{"compound": "Ag1 Ca1 H6 Rh1", "space_group": "F4̄3m", "system": "-1.5% axial strain in the [001] direction", "method": "DFT (LDA)", "energy relative to the unstrained cell [meV/atom]": 0.514, "uniaxial stress, positive in tension [GPa]": -1.247}
{"compound": "In1 O2 V1", "space_group": "R3̄m", "system": "+1.5% [0001]/[11̄00] shear strain", "method": "optB88-vdW+U", "computed band gap [eV]": 0.0}